Simulation summary

1. InAl3Ga4O12 [R3]: DFT-LDA (remark: doubtful) direction-averaged hole mass mh (harmonic mean) 2.352 m_e
2. rock-salt EuS [Fm-3m], Sb substituting for S, 25% Sb: DFT (PBE) length of lattice vector a 6.042 Å, mean distance between the dopant and its 6 nearest neighbours 3.021 Å, change in average atomic volume 10.99 %
3. CoNi [R-3m], (11-20) surface, 7.3 Å film: DFT (PBEsol) mean NN distance 2.360 Å, separation of the film's two opposite outermost atomic planes 5.964 Å, min. internuclear distance 2.342 Å
4. CdZnTe2 [I-42d], (110) surface, 6.7 Å film: DFT (PBEsol) mean NN distance 2.635 Å, separation of the film's two opposite outermost atomic planes 5.014 Å, min. internuclear distance 2.572 Å